Computed values

At the r²SCAN+U+rVV10 level, beta-Ni(OH)2 shows a shear modulus of 46 GPa and a Young's modulus of 115 GPa.
According to G₀W₀@r²SCAN (with r²SCAN's spin-orbit coupling added), Tl2BaSnTe4 (Pnma) has a calculated least direct gap by G0W0 with spin-orbit coupling of 1.55 eV and a calculated excess of the least direct gap over the band gap by G0W0 with spin-orbit coupling of 0.07 eV.
According to r²SCAN+U, the (0 1 0) surface of ZnTaMo3O8 (P2_1) (remark: may be polar) has a surface energy of 1.59 J/m².
At the r²SCAN+rVV10 level, the (1 1 0) surface of YTh2Sn2S3 (I4/mmm) shows a work function of 3.24 eV.
At the r2SCAN meta-GGA level, Cs3Ge (C2) (wavelength: 555, thickness: 200) shows a contrast of the reflectance between polarisations at 555 nm of 4 points.
According to r2SCAN meta-GGA, Ta8WRe3Au12 (P4mm) has a formation energy of -0.15 eV per atom.
According to r2SCAN meta-GGA, FeCo3Ni4 (P4/mmm) has a bulk modulus of 216 GPa.
At the HSE06 hybrid DFT level, Ag2Sn2Te3 (R-3m) shows a calculated least direct gap of 0.81 eV.
At the strained cells' stresses (r²SCAN) level, Cu4CdZnO8 (P2/c) shows a longitudinal modulus, as AMSET was given it of 223 GPa.
At the r2SCAN meta-GGA level, FeSi3 (P2_1/m) shows a magnetic moment of 0.00 μB per atom.
According to Boltzmann equation in the hybrid HSE06+D3, HfSi2As2S2 (P-3m1) (temperature: 300) has a mean lattice thermal conductivity at 300 K by the Boltzmann equation in HSE06 of 25.81 W/(m K), a lattice thermal conductivity in its worst direction at 300 K by the Boltzmann equation in HSE06 of 2.10 W/(m K), a ratio of the best direction's lattice thermal conductivity to the worst's at 300 K by the Boltzmann equation in HSE06 of 17.93, a mean width of the phonons, as a share of their frequency, at 300 K by the Boltzmann equation in HSE06 of 1.08 % and a share of the lattice thermal conductivity that is tunnelling between modes at 300 K by the Boltzmann equation in HSE06 of 0.25 %.
According to r²SCAN+rVV10, tetragonal TlSe has a shear modulus of 15 GPa and a Young's modulus of 39 GPa.
According to r2SCAN meta-GGA, the (0 0 1) surface of LiSc2O3 (Immm) has a work function of 2.73 eV.
At the r²SCAN+rVV10 level, Pt2Se3 (R-3m) shows a shear modulus of 34 GPa and a Young's modulus of 86 GPa.
According to HSE06 hybrid DFT, orthorhombic NdGaO3 (remark: 4f moments left out) has a magnetic moment of 0.00 μB per atom.
According to r²SCAN+rVV10, the (2 0 -1) surface of (C2H6)(CH4)(HCl)2(PClF2) (P1) (remark: perhaps lowered by a distortion) has a surface energy of 0.07 J/m².
According to r2SCAN meta-GGA, Li4LuSc3C2O4 (C2/m) has a shear modulus of 102 GPa and a Young's modulus of 244 GPa.
According to r2SCAN meta-GGA, Gd3LuGe4O14 (R-3m) has a shear modulus of 119 GPa and a Young's modulus of 302 GPa.
At the G₀W₀@r²SCAN (with r²SCAN's spin-orbit coupling added) level, Ra2HfO4 (I4/mmm) shows a calculated least direct gap by G0W0 with spin-orbit coupling of 5.26 eV and a calculated excess of the least direct gap over the band gap by G0W0 with spin-orbit coupling of 0.07 eV.
At the Boltzmann equation in PET-MAD, on a structure that the potential relaxed and DFT didn't level, CaMgS2 (R-3m) (temperature: 300) shows a share of the lattice thermal conductivity that is tunnelling between modes at 300 K by the Boltzmann equation in a learned potential of 2.52 %, a share of the heat-carrying phonons' scattering that is by four-phonon collisions at 300 K by the Boltzmann equation in a learned potential of 17.9 %, a free path beyond which half of the heat is carried at 300 K by the Boltzmann equation in a learned potential of 14.6 nm, a lattice thermal conductivity along a at 300 K by the Boltzmann equation in a learned potential of 8.95 W/(m K), a lattice thermal conductivity along b at 300 K by the Boltzmann equation in a learned potential of 8.95 W/(m K) and a lattice thermal conductivity along c at 300 K by the Boltzmann equation in a learned potential of 10.67 W/(m K).
According to r2SCAN meta-GGA, Al2B5 (C2/m) has a density of 2.88 g/cm³, an energy above competing phases of 30 meV/atom, a cohesive energy of 5.48 eV/atom and a states at Fermi level of 0.14 per eV per atom.
At the r2SCAN meta-GGA level, ZnGeTeO6 (P321) shows a density of 6.49 g/cm³, an energy above competing phases of 57 meV/atom and a cohesive energy of 4.11 eV/atom.
At the r²SCAN+rVV10 level, the (1 1 0) surface of PtGeTe (P2_13) shows a surface energy of 1.29 J/m².
At the HSE06 hybrid DFT level, NaNbO2 (R3m) shows a calculated band gap of 2.27 eV.
Measurements on Mg3N2 (anti-bixbyite, Ia-3) find a band gap of 2.8 eV. At the DD-r²SCANH level, Mg3N2 (R-3c) shows a calculated band gap of 2.93 eV.
According to Boltzmann equation in r²SCAN, Zn2VN3 (Imm2) (temperature: 300) has a mean lattice thermal conductivity in r2SCAN at 300 K of 36.5 W/(m K), a lattice thermal conductivity in its worst direction at 300 K by the Boltzmann equation in r2SCAN of 32.70 W/(m K), a ratio of the best direction's lattice thermal conductivity to the worst's at 300 K by the Boltzmann equation in r2SCAN of 1.32, a mean width of the phonons, as a share of their frequency, at 300 K by the Boltzmann equation in r2SCAN of 1.07 % and a share of the lattice thermal conductivity that is tunnelling between modes at 300 K by the Boltzmann equation in r2SCAN of 0.39 %.
According to r2SCAN meta-GGA, YZrN2 (Fd-3m) has a least plasma energy over polarisations of 5.52 eV, a ratio of the second-greatest to the greatest of the three principal plasma energies of 1, a share of sunlight that a flat surface absorbs of 30 %, a transmittance of daylight through a film 200 nm thick of 5 %, a plasmonic quality −ε1/ε2 at 555 nm of 1.90 and a reflectance at 555 nm of 62 %.
According to r2SCAN meta-GGA, MgSnO2F2 (Pmma) has a volume of 11.7 Å³ per atom.
According to HSE06 hybrid DFT, Tl4Al3Si3O12F (P-43n) (temperature: 300) has a lattice thermal conductivity along c at 300 K by the Boltzmann equation in HSE06 of 1.58 W/(m K).
At the r2SCAN meta-GGA level, the (1 0 7) surface of LiMg2Ga4 (I4/mmm) shows a work function of 3.79 eV.
According to HSE06 hybrid DFT, LiSi3As3 (C2/m) (temperature: 300) has a lattice thermal conductivity in its best direction at 300 K by the Boltzmann equation in HSE06 of 18.73 W/(m K), a mean lattice thermal conductivity with one isotope of each element at 300 K by the Boltzmann equation in HSE06 of 9.16 W/(m K), a share of the heat-carrying phonons' scattering that is by four-phonon collisions at 300 K by the Boltzmann equation in HSE06 of 16.9 %, a free path beyond which half of the heat is carried at 300 K by the Boltzmann equation in HSE06 of 103.0 nm, a lattice thermal conductivity along a at 300 K by the Boltzmann equation in HSE06 of 3.20 W/(m K) and a lattice thermal conductivity along b at 300 K by the Boltzmann equation in HSE06 of 18.73 W/(m K).
At the Boltzmann equation in r²SCAN+rVV10 level, ScAsS3 (Pnma) (temperature: 300) shows a mean lattice thermal conductivity at 300 K by the Boltzmann equation in r2SCAN of 4.74 W/(m K), a lattice thermal conductivity in r2SCAN with dispersion forces at 300 K in the worst direction of 1.97 W/(m K), a ratio of the lattice thermal conductivity in r2SCAN with dispersion forces at 300 K in the best direction to that in the worst of 4.6, a mean width of the phonons, as a share of their frequency, in r2SCAN with dispersion forces at 300 K of 2.1 % and a share of the lattice thermal conductivity that is tunnelling between modes at 300 K by the Boltzmann equation in r2SCAN of 4.76 %.